Compound & Space group & System & Method & Remark & Result \\
\hline
+2 charged peroxide defect (self-trapped holes) in amorphous indium gallium zinc oxide (In:Ga:Zn = 2:1:2) & - & arithmetic mean over sites at the VB maximum & HISS & a learned potential made the glass; not checked against measurements, and a related check on crystals missed & Ec − ε(+2/0) 1.97 eV; ε(+2/0) − Ev 1.29 eV \\
zinc-blende InP & F-43m & C on P's site & DD-RSH-CAM & this method missed its lab check & highest stable charge state 0.00 e; q_min (lowest stable charge state) -1 e \\
O-site H (H_O) in a low-density amorphous InGaZnO₄ model (5.53 g/cm³) & - & site-averaged (3 sites) with 2 In + 1 Ga in the surrounding shell & HSE06 & a learned potential made the glass; not checked against measurements & lowest activation energy for one-step transfer of H from metal to oxygen forming OH, charge +1 1.15 eV \\
Ni₅Ga₃Sn₂ & Cmcm & relaxed using the r2SCAN functional, a the shortest axis and b the longest & LAK + Boltzmann transport with a constant mean free path & not checked against measurements & three-axis average of the transverse orbital MR at a field-mean free path product of 100 T nm 2.9 %; three-axis average of the transverse orbital MR at a field-mean free path product of 1000 T nm 58 %; orbital Δρ/ρ (B ∥ I, three-axis average, Bℓ = 100 T nm) 1.5 %; orbital Δρ/ρ (B ∥ I, three-axis average, Bℓ = 1000 T nm) 21 % \\
surface dissociation step HCN* + * → CH* + N* on Al/Co-terminated CoAl(110) & - & - & rev-vdW-DF2 & this method missed its lab check & forward activation barrier from the adsorbed reactant 1.60 eV; transition-state level on the energy profile, with the gas-phase reactant as zero -0.68 eV \\
elementary step AlClF* + * → AlF* + Cl* on Al₃Ti(110) with Al termination & - & - & r2SCAN+rVV10//rev-vdW-DF2 & the same calculation in rev-vdW-DF2 missed its lab check & forward activation barrier from the adsorbed reactant 0.55 eV \\
Σ75 (7-51)[11-2] symmetric tilt grain boundary in CsCl-type IrAl & - & - & r²SCAN & not checked against measurements & interfacial energy of the grain boundary 1.594 J/m^2; ΔV/A 0.48 Å \\
52.2°-misoriented bicrystal of CsCl-type RuAl with Al replaced by Ru at the asymmetric Σ75 (3 4̄ 0)/(2 1̄1 10) interface & - & lowest-energy configuration found, 5.99 antisites/nm² & PBEsol + Landauer transport & the same calculation in r2SCAN missed its lab check on pure metals' clean boundaries; includes any change in the boundary's own structure; without spin, though a magnetic state lies lower & ΔγGB (specific resistance change from the clean GB) 0.349 fΩ m² \\
SiO₂ on the polar planes of GaN & - & Si atom (bonded to 3 O at 1.56 to 1.63 Å and 1 N at 1.78 Å; 4.2 Å from the defect's centre; 1.0 Å into the amorphous SiO2 from the interface at the N face (000-1) of GaN) at interstitial H (charge -1; 3.7 Å into the amorphous SiO2 from the interface at the N face (000-1) of GaN) in a stack & r2SCAN ΔSCF on HSE06 geometries & atoms' shifts narrowly missed their lab check; one small model of the interface; the frozen core made Si's shifts 12% too large in test molecules & Si 2p chemical shift relative to the same atom in the absence of the defect -0.50 eV \\
elementary step CH₃O* + * → CH₃* + O* on TaSi₂(101̄2) with Si termination & - & - & rev-vdW-DF2 & a structure isn't fully relaxed; the surface itself rearranges & length of the breaking C-O bond in the transition state 2.10 Å; transition-state imaginary-mode wavenumber with immobile slab atoms, sign dropped 397 cm⁻¹; net Bader charge of the adsorbate at the transition state -1.17 e; E_ZPE(TS) − E_ZPE(IS) -0.14 eV \\
bare Ru(0001) slab & - & reaction [C5H6O2]H* + HfCpCl3 → [C5H6O2]Hf(C5H5)Cl2* + HCl (HfCpCl3 = trichloro(cyclopentadienyl)hafnium) at a full inhibitor layer of acetylacetone (enol) (bound by Hacac → C5H7O2* + ½ H2; 2.5 per nm²), lateral cell area: 1.57 nm² & r2SCAN+rVV10 & not checked against measurements; from a constrained structure, not a true saddle; the products lie above the transition state & ΔETS (vs. separated reactants) -0.19 eV \\
carbon-depositing step CC(C)O* → CCO* + C* on the (321) face of molybdenum & - & - & rev-vdW-DF2 & this method missed its lab check & forward activation barrier from the adsorbed reactant 1.03 eV \\
amorphous HfO₂ with 6.7 OH per 100 Å² of surface & - & tricarbonyl(trimethylenemethane)ruthenium adsorbed on a full inhibitor layer of bis(dimethylamino)dimethylsilane (bound by SiMe2(NMe2)2 + H* → SiC4H12N* + C2H7N; 1.7 per nm²), lateral cell area: 1.19 nm² & ωB97M-V//r2SCAN+rVV10 & not checked against measurements; one patch of a glass that a learned potential made & molecular ΔE_ads (negative for binding) -0.63 eV \\
bare Ir(111) & - & Si atom (in SiH; bonded to H, and to 3 Ir of the surface) of reacted SiH4 (split into SiH (on Ir) and 3 × H (on Ir)), coverage 0.98 per nm² & r2SCAN ΔSCF on r2SCAN+rVV10 geometries & its lab check passed, but had no case like this; other products may be lower & Si 2p3/2 BE (vs. EF, one-point calibration to experiment) 99.86 eV \\
BN & F-43m & La on B's site, neutral, 1e20 defects/cm³, 300 K, relaxation-time approximation & PBEsol (partly with r2SCAN force constants) + T-matrix and Boltzmann transport & the same calculation in r2SCAN missed its lab check; from a small supercell, whose images affect the defect strongly & frequency at which the cumulative κL reaches 50% of its total 12 THz; Λph at 50% cumulative κph 76 nm \\
a-Si₃N₄ with 4.3 NH₂/nm² and 4.3 NH/nm² & - & reaction N-H* + Si2Cl6 → N-Si(SiCl3)Cl2* + HCl, surface cell area 1.16 nm², p = 10 Pa & transition-state theory on r2SCAN+rVV10 & this method missed its lab check on sticking probabilities; its edge-sharing tetrahedra may be unusually reactive; one patch of a glass that a learned potential made; the adsorbed by-product has given its proton to another atom; the slab has a lower form & decadic logarithm of the reverse reaction rate constant, k in s⁻¹, at 250 °C 6.3 \\
the intermediate in the aqueous cleavage of the Si-Cl bond of SiCl2(OH)-Cl by HF & - & 3 further explicit waters, etchant at 1 mol/L, associative path; at this point: adduct & B3LYP-D4/C-PCM & - & d(Si–Cl) for the bond to the leaving group 2.284 Å; length of the new Si-F bond 1.688 Å; angle subtended at the central atom by the added group and the leaving group 178 ° \\
amorphous SiO2 with 4.1 OH per nm² & - & O atom (in C8H20HfO4; bonded to C and Hf; one of 3 alike) of reacted Hf(OEt)4 (split into C6H15HfO3 (on O) and C2H5O (on Si)), coverage 0.34 per nm² & r2SCAN ΔSCF on r2SCAN+rVV10 geometries & not checked against measurements; one small patch, and a learned potential made the glass; the surface is metastable, as it has a lower form; other products may be lower & core-level O 1s binding-energy shift (relative to O bonded to C and Hf in gaseous Hf(OEt)4) -0.27 eV; initial-state part of the O 1s shift (relative to O bonded to C and Hf in gaseous Hf(OEt)4) 0.30 eV; final-state (screening) part of the O 1s shift (relative to O bonded to C and Hf in gaseous Hf(OEt)4) -0.57 eV \\
bare Cu(111) & - & N atom (bonded to 2 C, and to Cu of the surface) of intact adsorbed imidazole, coverage 1.14 per nm² & PBEsol ΔSCF on r2SCAN+rVV10 geometries & not checked against measurements; the hole is probably overscreened in this small cell & core-level N 1s binding-energy shift (relative to N bonded to 2 C in gaseous imidazole, after adding the adsorbate-free surface's work function) 0.23 eV \\
nucleophilic cleavage by F⁻ of the Si–N bond in the SiF₃-NH₂ cluster model of Si3N4 in aqueous media & - & explicit solvation by 3 further H2O, 1 mol dm⁻³ etchant, by an associative mechanism & ωB97M-V/C-PCM//B3LYP-D4 & this method missed its lab check; no saddle was found, so a constrained structure stands in for it; in ωB97M-V/SMD it lies below a neighboring minimum, so is no barrier from that side & G(TS1) − G(separated reactants) for Si–F formation at 25 °C 32.7 kJ/mol \\
an O vacancy with added H near the interface of HfO2 on Si(001) & - & 0.3 Å into the amorphous HfO2 from interface 1, the upper (001) face of Si against HfO2 & HSE06 & one site in one model; one charge is only metastable; the passivant doesn't stay bonded at the defect; the defect moves or rebonds away from this site; includes a wider rearrangement of the stack; this method missed its lab check & +3/+2 trap level above the silicon valence band edge 1.29 eV \\
gaseous In(NMe2)2⁻ & - & singlet, anion of: bis(dimethylamido)indium & ωB97X-D3(BJ) & - & zero-point energy EZP 4.348 eV \\
third intermediate in the aqueous cleavage of the Ge-O bond of GeCl2(OH)-OGeH3 (a cluster model of GeO2) by acid hydrolysis with H3O⁺ & - & 3 further explicit waters, etchant at 1 mol/L, associative path; at this point: adduct & B3LYP-D4/C-PCM & - & d(Ge–O) for the bond to the leaving group 1.973 Å \\
gas-phase reaction SiH2(NHtBu)2 + NH3 → SiH(NH2)(NHtBu)2 + H2 & - & - & ωB97M(2)//PBE0-D3(BJ) & not checked against measurements; the barrier from the reactants' complex may be much higher & ΔH‡ (298 K), one step, relative to separated reactants 139.1 kJ/mol \\